Computed values

transition-state theory on r2SCAN+rVV10 predicts that the reaction [C8H18O3P]* + Mo(CO)6 → [C8H18O3P]Mo(CO)5* + CO at a full inhibitor layer of octylphosphonic acid (bound by OctPO3H2 → PC8H18O3* + ½ H2; 5.0 per nm²) on TiN(100) (clean surface) (1.78 nm² periodic slab, gas held at 10 Pa) (remark: not checked against measurements; from a constrained structure, not a true saddle; the final products' energy is unknown; with estimated vibrations) has a common logarithm of the net per-site reaction rate in s⁻¹ at 150 °C, competition from other reactions ignored of -41.0, a common logarithm of the net per-site reaction rate in s⁻¹ at 250 °C, competition from other reactions ignored of -33.5 and a common logarithm of the net per-site reaction rate in s⁻¹ at 350 °C, competition from other reactions ignored of -28.4. transition-state theory on rev-vdW-DF2//r2SCAN+rVV10 predicts that the reaction Ru(tmm)(CO)3 → C7H5O3Ru* + H* (by C-H scission; Ru(tmm)(CO)3 = tricarbonyl(trimethylenemethane)ruthenium) at a full inhibitor layer of butanoic acid (bound by nPrCOOH → C4H7O2* + ½ H2; 6.3 per nm²) on clean Ru(0001) (1.57 nm² periodic slab, gas held at 10 Pa) (remark: not checked against measurements; from a constrained structure, not a true saddle; the final products' energy is unknown; the inhibitors move aside, over an unknown barrier; with estimated vibrations) has a common logarithm of the net per-site reaction rate in s⁻¹ at 150 °C, competition from other reactions ignored of -85.3, a common logarithm of the net per-site reaction rate in s⁻¹ at 250 °C, competition from other reactions ignored of -69.2 and a common logarithm of the net per-site reaction rate in s⁻¹ at 350 °C, competition from other reactions ignored of -58.3. r2SCAN+rVV10 gives the reaction O-H* + Ru(dmbd)(CO)3 → O-Ru(CO)3(dmbd·H)* (Ru(dmbd)(CO)3 = tricarbonyl(2,3-dimethylbutadiene)ruthenium) on hexagonal-phase La2O3(0001) hydroxylated to 10.0 OH groups/nm² (slab cell with a surface area of 1.20 nm²) (remark: not checked against measurements; other bonds change too; the slab has a lower form; the surface has many forms, and lower ones may exist) a ΔE_rxn (separated reactants → adsorbed products) of 0.37 eV. r2SCAN+rVV10 predicts that methoxo(methyl)bis(methylcyclopentadienyl)hafnium adsorbed on (2×1)-reconstructed Si(100) with each dimer capped by one NH2 and one H (NH2 groups all on the same side of the row) (slab cell with a surface area of 1.18 nm²) (remark: crowded by its periodic images) has a Δμ per cell on adsorption (positive for positive end outward) of 0.22 e Å, a vibrational zero-point term in the adsorption energy of 0.05 eV and an adsorption entropy ΔS_ads at 250 °C and 1 bar, harmonic approximation of -222 J/(mol K). transition-state theory on r2SCAN+rVV10 predicts that the reaction Mo(CO)6 → Mo(CO)5* + CO* at a full inhibitor layer of N,N-dimethylaniline (bound by PhNMe2 → C8H10N* + ½ H2; 2.0 per nm²), less one molecule per cell, on clean Mo(110) (1.54 nm² periodic slab, gas held at 10 Pa) (remark: not checked against measurements; an unconfirmed saddle; with estimated vibrations) has an Arrhenius activation energy for reaction from the adsorbed state (250 °C) of 0.27 eV, a log10(A / s⁻¹) for the reaction from the adsorbed state at 250 °C of 13.1, a log10 of the forward rate constant from the adsorbed state (s⁻¹) at 250 °C of 10.5, a log10 kr (reverse reaction, kr in s⁻¹) at 250 °C of 7.3 and a log10 of the forward turnover frequency in s⁻¹ at 250 °C, neglecting the reverse reaction of 4.2. r2SCAN+rVV10 gives the reaction O-H* + Mo(NtBu)2(NMe2)2 → O-Mo(NtBu)(NHtBu)(NMe2)2* (Mo(NtBu)2(NMe2)2 = bis(tert-butylimido)bis(dimethylamido)molybdenum) on amorphous HfO2 with 6.7 OH per 100 Å² of surface (slab cell with a surface area of 2.39 nm²) (remark: one patch of a glass that a learned potential made) a product-state length of the newly formed H–N bond of 1.02 Å and a product-state length of the newly formed Mo–O bond of 2.12 Å. rev-vdW-DF2//r2SCAN+rVV10 gives the reaction N-H* + MoOCl4 → N-MoOCl3* + HCl on α-cristobalite SiO2(101) with 4.9 NH2 per nm² (1.63 nm² cell) (remark: not checked against measurements; the slab has a lower form; the surface is metastable, as it has a lower form) a ΔEr for non-interacting reactants going to non-interacting products of -0.23 eV. optB88-vdW//r2SCAN+rVV10 predicts that the reaction Co(C5H5)* + H2 → CoH(C5H5)* + H* (with that H on an atom that held the fragment) on O-Co(C5H5)*-modified a-Al2O3 (7.2 OH per square nanometre), the chemisorbed product of O-H* + CoCp2 → O-Co(C5H5)* + CpH (slab cell with a surface area of 1.11 nm²) (remark: not checked against measurements; includes a rearrangement of the surface; one patch of a glass that a learned potential made; the precursor's own reaction is doubtful; the reference surface isn't in its lowest form; the slab has a lower form) has an Ea from the adsorbed state of 0.40 eV. transition-state theory on optB88-vdW//r2SCAN+rVV10 predicts that the reaction Ge-H* + Hf(NEtMe)4 → Ge-Hf(NEtMe)3* + HNEtMe (Hf(NEtMe)4 = tetrakis(ethylmethylamido)hafnium) on hydrogen-passivated Si0.5Ge0.5(100)-(2×1) surface with a single H on every dimer atom (1.22 nm² periodic slab, gas held at 10 Pa) (remark: r2SCAN+rVV10 missed its lab check on sticking probabilities; crowded by its periodic images; one random arrangement of the alloy) has an Arrhenius activation energy for reaction from the adsorbed state (250 °C) of 0.31 eV, a log10 of the forward rate constant from the adsorbed state (s⁻¹) at 250 °C of 10.1, a log10 kr (reverse reaction, kr in s⁻¹) at 250 °C of 12.4 and a lg of the reactive collision probability at the surface at 250 °C of -0.2. transition-state theory on r2SCAN+rVV10 gives methoxo(methyl)bis(methylcyclopentadienyl)hafnium adsorbed on amorphous Si3N4 slab terminated by F (4.3 per nm²) and NH (4.3 per nm²) (slab cell with a surface area of 1.16 nm²) (remark: not checked against measurements; one patch of a glass that a learned potential made; the slab has a lower form) an Arrhenius activation energy of molecular desorption at 250 °C of 0.91 eV, a lg(A/s⁻¹) for desorption of the undissociated molecule, T = 250 °C of 19.0, a log10(k_des/s⁻¹) for molecular desorption at 150 °C of 8.1, a log10(k_des/s⁻¹) for molecular desorption at 250 °C of 10.2, a log10(k_des/s⁻¹) for molecular desorption at 350 °C of 11.6 and a log10(k_des/s⁻¹) for molecular desorption at 450 °C of 12.6. r2SCAN+rVV10 predicts that H2O adsorbed on a full inhibitor layer of butylphosphonic acid (bound by BuPO3H2 → PC4H10O3* + ½ H2; 5.2 per nm²) on bare cubic TaN(100), distorted (slab cell with a surface area of 1.54 nm²) (remark: this method missed its lab check on layers' densities and losses; the ideal slab's distortion is peculiar to this cell; the reference surface relaxed to a lower form) has an energy of molecular adsorption, with negative values meaning bound of -0.15 eV. transition-state theory on optB88-vdW//r2SCAN+rVV10 predicts that the reaction [C6H5S]* + HfCl4 → Cl* + [C6H5S]HfCl3 at a full inhibitor layer of benzenethiol (bound by PhSH → C6H5S* + ½ H2; 5.4 per nm²) on clean Cu(111) (1.48 nm² periodic slab, gas held at 10 Pa) (remark: not checked against measurements; from a constrained structure, not a true saddle; the top may be a constrained point on the way into the layer; with estimated vibrations) has an Arrhenius activation energy for reaction from the adsorbed state (250 °C) of 1.14 eV, a log10 of the forward rate constant from the adsorbed state (s⁻¹) at 250 °C of 1.7, a log10 kr (reverse reaction, kr in s⁻¹) at 250 °C of 8.2 and a lg of the reactive collision probability at the surface at 250 °C of -11.1. HSE06-D3(BJ)//r2SCAN+rVV10 predicts that the reaction Ru(EtCp)* + H2 → RuH* + EtCpH on amorphous MoO3 with 4.1 OH per nm² (a model of molybdenum's native oxide), carrying the product of O-H* + Ru(EtCp)(NC4H4) → O-Ru(EtCp)* + pyrrole (slab cell with a surface area of 1.46 nm²) (remark: not checked against measurements; its electronic state is in doubt; one patch of a glass that a learned potential made; the precursor's own reaction is doubtful) has a ΔEr for non-interacting reactants going to non-interacting products of 2.68 eV. transition-state theory on HSE06-D3(BJ)//r2SCAN+rVV10 predicts that H2 adsorbed on a-WO3 (4.1 OH nm⁻²), modelling the native oxide of tungsten, bearing the surface product of O-H* + MoO2Br2 → O-MoO2Br* + HBr (1.46 nm² periodic slab, gas held at 10 Pa) (remark: not checked against measurements; one patch of a glass that a learned potential made) has a log10(θ) at adsorption-desorption equilibrium for the intact molecule, 250 °C, reactions ignored of -6.8. r2SCAN+rVV10 predicts that the reaction Hf(NMe2)4 → C8H23HfN4* + H* (by C-H scission; Hf(NMe2)4 = tetrakis(dimethylamido)hafnium) at a full inhibitor layer of butylphosphonic acid (bound by BuPO3H2 → PC4H10O3* + ½ H2; 4.8 per nm²), less one molecule per cell, on clean Pt(111) (slab cell with a surface area of 1.67 nm²) (remark: the reference layer relaxed to a lower form) has a transition-state Bader charge of the reacting C atom of 0.47 e and a transition-state Bader charge of the reacting H atom of 0.00 e. transition-state theory on r2SCAN+rVV10 gives the reaction RuO4 → RuO3* + O* on TiC(100) (clean surface) (1.21 nm² periodic slab, gas held at 10 Pa) (remark: this method missed its lab check on sticking probabilities; a structure isn't fully relaxed; with estimated vibrations) a common logarithm of the net per-site reaction rate in s⁻¹ at 150 °C, competition from other reactions ignored of 0.4, a common logarithm of the net per-site reaction rate in s⁻¹ at 250 °C, competition from other reactions ignored of 2.8, a common logarithm of the net per-site reaction rate in s⁻¹ at 350 °C, competition from other reactions ignored of 4.0 and a common logarithm of the net per-site reaction rate in s⁻¹ at 450 °C, competition from other reactions ignored of 4.2. transition-state theory on optB88-vdW//r2SCAN+rVV10 gives the reaction [C4H9S]* + WF6 → F* + [C4H9S]WF5* at a full inhibitor layer of butanethiol (bound by BuSH → C4H9S* + ½ H2; 6.1 per nm²), less one molecule per cell, on bare W(110) (1.48 nm² cell, gas at 10 Pa) (remark: not checked against measurements; from a constrained structure, not a true saddle; the reference layer relaxed to a lower form; with estimated vibrations) a log10 of the forward rate constant from the adsorbed state (s⁻¹) at 400 °C of 6.6. r2SCAN+rVV10 gives the reaction Mo(PhEt)2 → Mo(PhEt)* + PhEt (Mo(PhEt)2 = bis(ethylbenzene)molybdenum) on amorphous InGaZnO4 with 6.9 OH per 100 Å² of surface (slab cell with a surface area of 1.16 nm²) (remark: one patch of a glass that a learned potential made; the slab has a lower form) a product-state length of the newly formed Mo–O bond of 1.87 Å. transition-state theory on optB88-vdW//r2SCAN+rVV10 gives the reaction Mo(CO)2(NO)* + H2 → Mo(CO)(NO)(H2)* + CO (with further changes of bonds, with the co-reactant's H-H bond parted) on hydroxylated monoclinic ZrO2(-111), with 4.5 bridging OH per nm², carrying the product of O-H* + Mo(MeCp)(CO)2(NO) → O-Mo(CO)2(NO)* + MeCpH (1.33 nm² periodic slab, gas held at 10 Pa) (remark: not checked against measurements; other bonds change too; the reference surface relaxed to a lower form) a common logarithm of the net per-site reaction rate in s⁻¹ at 150 °C, competition from other reactions ignored of -9.2, a common logarithm of the net per-site reaction rate in s⁻¹ at 250 °C, competition from other reactions ignored of -6.9, a common logarithm of the net per-site reaction rate in s⁻¹ at 350 °C, competition from other reactions ignored of -5.3 and a common logarithm of the net per-site reaction rate in s⁻¹ at 450 °C, competition from other reactions ignored of -4.1. r2SCAN+rVV10 gives H2O adsorbed on a full inhibitor layer of acetylacetone (enol) (bound by Hacac → C5H7O2* + ½ H2; 2.7 per nm²) on clean Co(0001) (slab cell with a surface area of 1.47 nm²) a Δμ per cell on adsorption (positive for positive end outward) of -0.11 e Å, a ΔΦ_ads of 0.13 eV, a vibrational zero-point term in the adsorption energy of 0.06 eV and an adsorption entropy ΔS_ads at 250 °C and 1 bar, harmonic approximation of -111 J/(mol K). transition-state theory on r2SCAN+rVV10 predicts that the reaction Mo(PhEt)* + H2 → MoH(PhEt·H)* on AlN(0001), with NH2 on three in four of the top Al atoms and NH3 on the rest, carrying the product of Mo(PhEt)2 → Mo(PhEt)* + PhEt (1.00 nm² periodic slab, gas held at 10 Pa) (remark: not checked against measurements; a higher saddle may lie on the way; a lower path may exist; its electronic state is in doubt; the adsorbed and transition states count from slightly different forms of the surface; the polar slab has an unscreened field; the precursor's own reaction is doubtful; the reference surface relaxed to a lower form; with estimated vibrations) has a log10(A / s⁻¹) for the reaction from the adsorbed state at 250 °C of 11.0 and a log10 of the forward rate constant from the adsorbed state (s⁻¹) at 250 °C of 2.8. transition-state theory on rev-vdW-DF2//r2SCAN+rVV10 predicts that the reaction [C4H9S]* + Hf(NMe2)4 → NMe2* + [C4H9S]Hf(NMe2)3 (Hf(NMe2)4 = tetrakis(dimethylamido)hafnium) at a full inhibitor layer of butanethiol (bound by BuSH → C4H9S* + ½ H2; 7.0 per nm²), less one molecule per cell, on bare Rh(111) (0.99 nm² cell, gas at 10 Pa) (remark: not checked against measurements; a surface atom is drawn up, over an unknown barrier; an inhibitor lifts off the surface, over an unknown barrier; from a constrained structure, not a true saddle; its electronic state is in doubt; r2SCAN+rVV10's magnetism here may be an artefact; the final products' energy is unknown; the reference layer relaxed to a lower form; with estimated vibrations) has a common logarithm of the net per-site reaction rate in s⁻¹ at 150 °C, competition from other reactions ignored of -44.8, a common logarithm of the net per-site reaction rate in s⁻¹ at 250 °C, competition from other reactions ignored of -37.6 and a common logarithm of the net per-site reaction rate in s⁻¹ at 350 °C, competition from other reactions ignored of -32.6. r2SCAN+rVV10 gives the reaction HfCp(NMe2)3 → Hf(NMe2)3* + C5H5* (HfCp(NMe2)3 = (cyclopentadienyl)tris(dimethylamido)hafnium) on NiAl(110) (clean surface) (slab cell with a surface area of 0.92 nm²) (remark: this method missed its lab check on barriers; a lower path may exist; crowded by its periodic images) an Ea from the adsorbed state of 2.02 eV and a ΔE‡ relative to the separated reactants of 0.56 eV. r2SCAN+rVV10 predicts that the reaction C3H9Si* + H2O → C3H10OSi + H* at a full inhibitor layer of (dimethylamino)trimethylsilane (bound by SiMe3(NMe2) + H* → SiC3H9* + C2H7N; 2.8 per nm²) on wurtzite CoO(0001) with 5.7 bridging OH per nm² (a model of cobalt's native oxide) (1.40 nm² cell) (remark: this method missed its lab check on layers' densities and losses) has a ΔE_rxn (separated reactants → adsorbed products) of -0.07 eV, a ΔEr for non-interacting reactants going to non-interacting products of 0.70 eV and an E_des of the gaseous product of 0.77 eV. transition-state theory on rev-vdW-DF2//r2SCAN+rVV10 gives the reaction MoOCl4 → MoOCl3* + Cl* on Ge(100)-(2×1), with one H on each dimer atom (1.28 nm² cell, gas at 10 Pa) (remark: this method missed its lab check on sticking probabilities; an electron probably moves on adsorption; the saddle may be that of another motion; with estimated vibrations) a log10 of the forward rate constant from the adsorbed state (s⁻¹) at 250 °C of 3.6.